According to r²SCAN+rVV10, Co2ZnB2 (Cmmm) has a volume of 8.9 Å³/atom.